{"formula": "clean Pt(111) surface", "case": "one impact of a neutral 4 eV Xe atom, θi = 45° from the normal, impact parameters b1 = 1.59 Å and b2 = 1.69 Å (both top-layer Pt), Ts = 0 K", "xc": "r2SCAN molecular dynamics", "remark": "not checked against measurements; one trajectory, not a mean", "substrate broken-bond count (final state)": 0.00}
{"formula": "AlN, layered hexagonal, buckling suppressed by constraint, Er dopant on 16.7% of cation sites", "case": "no applied stress, one SQS realization with cell contents Al40Er8N48", "xc": "DFT-LDA", "remark": "not checked against measurements", "energy relative to the wurtzite-type (B4) structure [meV per formula unit]": 185.6}
{"formula": "AlN (aluminum nitride)", "case": "native nitrogen interstitial (N_i), charge +1, spin 1, about Cs symmetry, nucleus: N with 4 Al at 1.84 to 1.91 Å, 2.78 Å from the atom with the most spin, mean of 6 alike", "xc": "PBEsol on HSE06 geometries", "a_iso(¹⁴N) [MHz]": 2.72, "axial part b of the ¹⁴N hyperfine interaction (A∥ = a_iso + 2b) [MHz]": 1.02, "CQ(¹⁴N) [MHz]": -0.34, "net unpaired spin inside the atomic Voronoi polyhedron [electrons]": 0.036}
{"formula": "Si", "case": "complex formed by hydrogen at an interstitial site and substitutional tellurium (H_i–Te_Si), charge +1, atom: Te with 4 Si at 2.59 to 3.08 Å, part of the defect", "xc": "r2SCAN ΔSCF", "remark": "such values missed their lab check, which had only other elements; one k-point can split like atoms by about 0.3 eV", "Te 3d BE shift referenced to the tellurium-on-silicon defect with charge +2 [eV]": -0.83, "initial-state component of the Te 3d XPS chemical shift, referenced to tellurium substituting for silicon in the +2 charge state [eV]": -0.92, "final-state contribution to the Te 3d core-level shift relative to Te on the Si site in charge state +2 [eV]": 0.09}
{"formula": "O-site vacancy in 1:5 In:Ga amorphous oxide (cation atomic ratio)", "case": "sample mean", "xc": "HISS + transition-state theory with r2SCAN prefactors", "remark": "a learned potential made the glass; not checked against measurements", "log10 D (cm²/s) at 100 °C, q = +2": -23.5, "log10 D (cm²/s) at 200 °C, q = +2": -18.8, "log10 D (cm²/s) at 300 °C, q = +2": -15.8, "log10 D (cm²/s) at 400 °C, q = +2": -13.6}
{"formula": "overall reaction MoCl4(g) + (4/3) SiH3CH3(g) = Mo(s) + (4/3) SiCl3CH3(g) + 2 H2(g)", "xc": "CCSD(T) with measured sublimation enthalpies", "reaction enthalpy at 298 K [eV]": -4.13}
{"formula": "vapor-phase ligand metathesis of SiH2Cl2 with Al(CH3)3 giving SiH2ClCH3 and Al(CH3)2Cl", "xc": "transition-state theory with Eckart tunneling on PW6B95-D3(BJ)//ωB97X-D3(BJ)", "remark": "not checked against measurements", "log10 of the bimolecular rate constant in cm³/(molecule·s) at 100 °C (high-pressure limit)": -22.9, "log10 of the bimolecular rate constant in cm³/(molecule·s) at 200 °C (high-pressure limit)": -21.2, "log10 of the bimolecular rate constant in cm³/(molecule·s) at 300 °C (high-pressure limit)": -20.1, "log10 of the bimolecular rate constant in cm³/(molecule·s) at 400 °C (high-pressure limit)": -19.2}
{"formula": "wurtzite ZnO doped with Na on 4.17% of cation sites and charge-compensated by vacancies on 2.08% of the O sites", "case": "cell and ions relaxed to zero stress, one Zn46Na2O47 SQS cell, single ferroelectric domain", "xc": "r2SCAN+rVV10", "remark": "this method missed its lab check", "piezoelectric strain coefficient d33 [pm/V]": 14.5, "piezoelectric strain coefficient d31 [pm/V]": -7.0, "piezoelectric strain coefficient d15 [pm/V]": -15.2, "film piezoelectric modulus d33,f under substrate clamping, along c [pm/V]": 6.77}
{"formula": "OH-terminated amorphous InGaZnO4 (6.9 OH/nm²)", "case": "reaction O-AlMeCl* + H2O → O-AlCl(OH)* + CH4 (co-reactant's ligand exchange; following O-H* + AlMe2Cl → O-AlMeCl* + CH4; the grafted Al is bonded to one O and one OH of the surface), cell cross-section 1.16 nm² parallel to the surface", "xc": "rev-vdW-DF2//r2SCAN+rVV10", "remark": "not checked against measurements; one patch of a glass that a learned potential made; other bonds change too", "reaction energy from separated reactants to separated products [eV]": -1.31, "reaction energy excluding product desorption (separated reactants to adsorbed products) [eV]": -1.53, "energy cost of desorbing the gaseous product from the surface [eV]": 0.21}
{"formula": "amorphous In-Ga-Zn-O (In:Ga:Zn = 1:2:1)", "case": "In atom (neighbours O at 2.06, 2.12, 2.18, 2.31 and 2.63 Å; H at 1.76 Å; nearest metal Ga at 3.12 Å; 1.76 Å from the defect) at an O vacancy holding two H (charge +2; as one H on metal and a hydroxyl; the missing O was bonded to 2 In, 1 Ga and 1 Zn; nearest metals Zn at 2.0 Å, Ga at 2.1 Å, In at 2.5 Å, In at 2.9 Å and Ga at 3.2 Å)", "xc": "r²SCAN", "remark": "not checked against measurements; a learned potential made the glass; without the cell's charged background, about 0.2 eV higher per unit of positive charge; with the core hole its sign may differ", "ΔEB(In 1s, initial state) with respect to the pristine-film In average [eV]": 0.20, "In 1s BE shift (initial state only, same atom, defective minus pristine) [eV]": 0.28}
{"formula": "RuAl intermetallic", "sg": "No. 221", "case": "(210) cleavage, interlayer spacing 0.67 Å at the cut, Ru termination on one face and Al on the other", "xc": "r²SCAN", "remark": "r2SCAN probably overstates the clean faces' magnetism", "maximum atomic moment m_max in the large-separation limit of rigid cleavage [Bohr magnetons]": 0.98}
{"formula": "S_Ge in free-standing puckered monolayer GeS", "xc": "HSE", "remark": "one charge is never the lowest in HSE06 (negative U); an unsure charge correction; such values missed their lab check", "trap level Et − Ev (-/2-) [eV]": 1.53, "trap depth Ec − Et (-/2-) [eV]": 0.92, "ε(-1/-2) vs. vacuum [eV]": -4.06}
{"formula": "amorphous In-Ga-Zn oxide (In:Ga:Zn = 5:1:6)", "case": "O atom (bonded to 1 Ga and 3 Zn; to 1 Ga and 2 Zn without the defect; 3.95 Å from the defect) at interstitial H (charge -1; as a hydroxyl; nearest metals Zn at 2.4 Å, Zn at 2.5 Å, Zn at 2.5 Å, Ga at 2.7 Å and In at 2.8 Å)", "xc": "HSE06 on r2SCAN geometries", "remark": "such values missed their lab check; a learned potential made the glass; it may ionize in a larger cell; metals trap two of the electrons, and in HSE06 such forms are almost never as stable as charge +1; includes a lasting rearrangement of the glass; the sign means little, as η is near 1", "C_Q (e²qQ/h) of ¹⁷O [MHz]": -1.72}
{"formula": "amorphous Ta2O5 with 4.7 OH per nm²", "case": "reaction BuSH → SBu* + H* (by S-H scission; BuSH = butanethiol), 1.27 nm² cell", "xc": "optB88-vdW//r2SCAN+rVV10", "remark": "not checked against measurements; one patch of a glass that a learned potential made; the slab has a lower form", "reaction energy with the products still adsorbed, referenced to the separated reactants [eV]": -0.81}
{"formula": "amorphous indium gallium oxide with an atomic In:Ga ratio of 1:2", "case": "In atom (neighbours O at 2.07, 2.15, 2.19, 2.20, 2.32 and 2.45 Å; nearest metal Ga at 3.00 Å; 4.17 Å from the defect) at an O vacancy (charge +1; the missing O was bonded to 1 In and 3 Ga; nearest metals Ga at 2.1 Å, In at 2.1 Å, Ga at 2.2 Å, Ga at 2.4 Å and Ga at 3.2 Å)", "xc": "r²SCAN", "remark": "a learned potential made the glass; it may ionize in a larger cell; this form is never the stable one in HSE06", "s-channel spin population in the atom's projector augmented-wave sphere [electrons]": 0.003, "p-orbital spin population in the atom's PAW sphere [electrons]": 0.001, "nd↑ − nd↓ in the atom's PAW sphere [electrons]": 0.000}
{"formula": "loss of Cl⁻ from gaseous TiCl2I⁻ to give TiClI", "xc": "ωB97M-V//ωB97X-D3(BJ)", "remark": "not checked against measurements", "dissociation energy D_0 [eV]": 3.15}
{"formula": "GaAs (gallium arsenide)", "case": "zinc on the gallium site (Zn_Ga), defects of charge -1 at 1 × 10²⁰ cm⁻³, no scattering by free electrons or holes", "xc": "PBEsol (partly with r2SCAN force constants) + T-matrix and Boltzmann transport", "remark": "the same calculation in r2SCAN missed its lab check on dopants that give free carriers; the defect's scattering is probably a little low; the change in the bonds probably reaches beyond the atoms calculated", "average rate of phonon scattering by defects at 0.5 THz from bond-stiffness changes alone [ns⁻¹]": 0.0037, "average rate of phonon scattering by defects at 1 THz from bond-stiffness changes alone [ns⁻¹]": 0.080, "average rate of phonon scattering by defects at 1.5 THz from bond-stiffness changes alone [ns⁻¹]": 1.1, "average rate of phonon scattering by defects at 2 THz from bond-stiffness changes alone [ns⁻¹]": 9.3, "average rate of phonon scattering by defects at 3 THz from bond-stiffness changes alone [ns⁻¹]": 16, "average rate of phonon scattering by defects at 4 THz from bond-stiffness changes alone [ns⁻¹]": 0.62}
{"formula": "gas-phase dissociative ionization e⁻ + SiMe(NC4H8) → SiMe + NC4H8⁺ (rearranged) + 2 e⁻", "case": "ligand: pyrrolidino", "xc": "CCSD(T)//ωB97X-D3(BJ)", "remark": "not checked against measurements", "thermochemical onset at 0 K [eV]": 9.26}
{"formula": "NH3 adsorbed on TiN(111), with a full layer of F in the places of the next N", "case": "coverage 1.08 per nm², intact", "xc": "r2SCAN+rVV10", "remark": "not checked against measurements; an idealized termination", "adsorbate binding energy Eb (more negative = stronger binding) [eV]": -0.16}
{"formula": "H-passivated Si(001)-(2×1) with −3.0% biaxial in-plane strain", "case": "reaction C (second layer) + Si (top layer) → C (top layer) + Si (second layer) (direct exchange between the top two layers; the two bonded atoms swap places directly, with no adatom or vacancy to help), cell cross-section 2.22 nm² parallel to the surface", "xc": "r2SCAN+rVV10", "remark": "not checked against measurements", "reaction barrier [eV]": 3.26, "energy barrier of the reverse step [eV]": 3.45}
{"formula": "α-quartz SiO2(10-10) with 7.6 vicinal silanols per nm²", "case": "etch step (*O)3Si(OH) + HF(g) → (*O)3SiF + H2O(g) (HF replacing OH, with a neighbouring group of the surface as the proton's relay), computational cell spanning 1.31 nm² in the surface plane", "xc": "rev-vdW-DF2//r2SCAN+rVV10", "remark": "r2SCAN+rVV10 missed its lab check on barriers; a higher saddle may lie on the way", "activation energy Ea with respect to the adsorbed reactant state [eV]": 1.75, "saddle-point energy relative to the separated-reactant asymptote [eV]": 1.12, "E(TS) − E(adsorbed products) [eV]": 1.40, "largest forward energy span between any two states of the reaction profile, including desorption [eV]": 1.75}
{"formula": "Co substituting for Ir at the Σ3 (112)[1-10] symmetric tilt grain boundary in CsCl-type IrAl", "case": "one solute atom per 0.88 nm²", "xc": "r²SCAN", "remark": "not checked against measurements", "Δ(2γ_int) per solute atom in the Rice-Wang model, solute at its most stable site on either fracture surface (negative = embrittling) [eV]": 0.44, "solute-induced change in work of separation, with the solute at its most stable site on either fracture surface [J m-2]": 0.08, "surface segregation energy from a substitutional site in bulk IrAl, solute at its most stable site on either fracture surface (negative if bound) [eV]": 0.38}
{"formula": "CdTe (cadmium telluride)", "case": "vanadium on the cadmium site", "xc": "DD-RSH-CAM", "remark": "spin-orbit coupling matters here, and is left out; less sure for a partly filled d or f shell; this method missed its lab check", "trap level Et − Ev (+/0) [eV]": 0.45, "trap depth Ec − Et (+/0) [eV]": 1.51}
{"formula": "amorphous In-Ga-Zn oxide (In:Ga:Zn = 4:1:1)", "case": "In atom (bonded to 5 O at 2.05 to 2.31 Å), defect-free, quenched sample 2", "xc": "r²SCAN", "remark": "such values missed their lab check, which had only other elements; a learned potential made the glass", "¹¹⁵In NQCC (C_Q) [MHz]": -176, "quadrupole asymmetry parameter η": 0.62}
{"formula": "loss of one H atom from adsorbed SiH4 to the Ru(0001) surface, leaving SiH3* and H*, at a silicon precoverage of 11.8 atoms per nm²", "case": "1.02 nm² of surface per periodic cell", "xc": "rev-vdW-DF2", "remark": "this method missed its lab check on clean surfaces' barriers; the layer has a lower arrangement that the search missed", "transition-state level on the energy profile, with the gas-phase reactant as zero [eV]": 0.02}
{"formula": "isolated slab with 8 metal-atom layers built from bulk P21/c HfO2 in the (101) orientation", "case": "uncovered surfaces", "xc": "HSE06 on r2SCAN+rVV10 geometries", "remark": "this method missed its lab check; the k-mesh can miss a band edge", "ionization energy from the bulk VBM averaged over both surfaces [eV]": 6.97}
{"formula": "HCl on mixed F/NH-terminated β-Si3N4(0001), 6.0 F and 6.0 NH per nm²", "case": "undissociated, 0.67 molecules/nm²", "xc": "RPBE-D3//r2SCAN+rVV10", "remark": "not checked against measurements", "adsorbate binding energy Eb (more negative = stronger binding) [eV]": -0.23}
{"formula": "amorphous In2O3", "case": "O atom (bonded to 4 In; 3.23 Å from the defect) at interstitial H (charge -1; as a hydroxyl; nearest metals In at 2.6 Å, In at 2.7 Å, In at 2.8 Å, In at 2.9 Å and In at 3.0 Å)", "xc": "HSE06 on r2SCAN geometries", "remark": "such values missed their lab check; a learned potential made the glass; metals trap two of the electrons, and in HSE06 such forms are almost never as stable as charge +1; includes a lasting rearrangement of the glass", "C_Q (e²qQ/h) of ¹⁷O [MHz]": 3.77}
{"formula": "WN (tungsten nitride)", "sg": "No. 221", "case": "Li_i diffusion", "xc": "r²SCAN", "Bader atomic charge of lithium in the transition-state configuration [e]": 0.77, "m_Li at the TS [Bohr magnetons]": 0.0, "relaxation volume ΔV_rel at the transition state [Å³]": 7.8, "minimum Li-W distance at the transition state [Å]": 2.03, "minimum Li-N distance at the transition state [Å]": 2.12}
{"formula": "amorphous In-Ga-Zn-O (In:Ga:Zn = 5:1:3)", "case": "In atom (neighbours O at 2.12, 2.14, 2.19, 2.21, 2.23 and 2.24 Å; nearest metal Zn at 2.91 Å; 3.86 Å from the defect) at interstitial H (charge 0; as H on metal; nearest metals Zn at 1.7 Å, In at 2.2 Å, Zn at 2.6 Å, Ga at 3.0 Å and Ga at 3.2 Å)", "xc": "HSE06 on r2SCAN geometries", "remark": "a learned potential made the glass; the structure isn't a minimum in HSE06; this form is never the stable one in HSE06", "s-channel spin population in the atom's projector augmented-wave sphere [electrons]": -0.001, "p-orbital spin population in the atom's PAW sphere [electrons]": -0.001, "nd↑ − nd↓ in the atom's PAW sphere [electrons]": 0.000}
{"formula": "amorphous indium zinc oxide with an atomic In:Zn ratio of 5:1", "case": "In atom (bonded to 6 O; 3.52 Å from the defect) at an O vacancy holding two H (charge 0; as two H on metals; the missing O was bonded to 3 In; nearest metals In at 2.0 Å, In at 2.1 Å, In at 2.3 Å, In at 2.8 Å and In at 3.3 Å)", "xc": "HSE06 on r2SCAN geometries", "remark": "such values missed their lab check, which had only other elements; a learned potential made the glass; the sign means little, as η is near 1", "¹¹⁵In NQCC (C_Q) [MHz]": -208}
{"formula": "yttrium aluminum garnet (Y3Al5O12)", "case": "phosphorus on the oxygen site (P_O), each chemical potential set to the energy per atom of the pure element", "xc": "r2SCAN with HSE06 band edges", "remark": "not checked against measurements", "ΔHf (EF = E_VBM + Eg/2) [eV]": 8.67, "preferred defect charge q with the electron chemical potential at mid-gap [e]": 1}